Calculations on CaMgTi₂O₆ (Pmn2₁) with DFT-PBEsol (remark: doubtful) yield a mean electron effective mass of 1.14 electron masses. With r²SCAN+D3(BJ), we obtain for ZrTi₂Sn₂S₁₀ (C2/m) a mean electron effective mass of 0.61 electron masses. With DFT-r2SCAN, we obtain for BaMgS₂O₈ (R3̄) a mean electron effective mass of 0.50 electron masses. Calculations on K2NiTe2 (C2/m) with DFT-HSE06 yield a mean electron effective mass of 0.50 electron masses. Calculations on La2NiTiO6 (R-3) with DFT-r2SCAN (remark: not the ground state; doubtful) yield a mean electron effective mass of 1.23 electron masses. With DFT-PBEsol, we obtain for ordered Rb₀.₇₅K₀.₂₅Cl₂ (P1) (remark: doubtful) a mean electron effective mass of 1.29 electron masses. Calculations on In₆TeSeF₁₄ (Cm) with r²SCAN+D3(BJ) yield a mean electron effective mass of 0.55 electron masses. Calculations on a two-dimensional crystal of GeI₂ (R3̄m) (1 layer) with r²SCAN+rVV10 yield a mean electron effective mass of 0.24 electron masses. With DFT-r2SCAN, we obtain for YSbS₃ (P2₁/m) (remark: doubtful) a mean electron effective mass of 0.80 electron masses. With r²SCAN+D3(BJ), we obtain for a two-dimensional crystal of AlCl₃ (R3̄) (4 layers) a mean electron effective mass of 1.29 electron masses. With r²SCAN+rVV10, we obtain for CsNaMgO₂ (C2/c) a mean electron effective mass of 0.34 electron masses. Calculations on Zn2Cd2SSe2Te (Amm2) with TASK yield a mean electron effective mass of 0.18 electron masses. Calculations on V₂MnBr₆ (C2/m) with rVV10 (remark: not the ground state; doubtful) yield a mean electron effective mass of 1.82 electron masses. Calculations on Zr3S2Se4 (C2/m) with sX-LDA (remark: doubtful) yield a mean electron effective mass of 0.51 electron masses. With DFT-r2SCAN, we obtain for K₄Zn₂PbSn (Amm2) a mean electron effective mass of 0.57 electron masses. Calculations on Sn₂Te₅ (C2/m) with optB86b-vdW (remark: doubtful) yield a mean electron effective mass of 0.20 electron masses. Calculations on TiSiO₄ (P6₃mc) with DFT-PBEsol yield a mean electron effective mass of 2.76 electron masses. With N12, we obtain for SrGeF₆ (Fm3̄m) a mean electron effective mass of 0.72 electron masses. Calculations on RbLiH₂Cl₄ (I222) with DFT-HSE06 yield a mean electron effective mass of 0.49 electron masses. Calculations on HgHI (P1) with r²SCAN+D3(BJ) yield a mean electron effective mass of 0.43 electron masses. With DFT-PBEsol, we obtain for Mg₂ZnSnSe₄ (I4̄2m) a mean electron effective mass of 0.54 electron masses. With r²SCAN+D3(BJ)-ATM, we obtain for CuTa₂O₆ (Imm2) a mean electron effective mass of 2.21 electron masses. With mBJ, we obtain for Sr₅PbTe₆ (P3̄1m) a mean electron effective mass of 0.95 electron masses. With TASK, we obtain for K2HfH2F4 (Amm2) a mean electron effective mass of 1.18 electron masses.